First-principles data

[r2SCAN+U+rVV10] LiCuO2 (P-4m2): volume = 9.5 Å³/atom
[DFT-r2SCAN] La6ThTi4TcSb6O36 (P321): volume = 14.0 Å³/atom
[DFT-r2SCAN] CaY4Sb4Te (P6_3mc): volume = 30.6 Å³/atom
[DFT-r2SCAN] NaSr3SnSe3 (I-43m): volume = 30.9 Å³/atom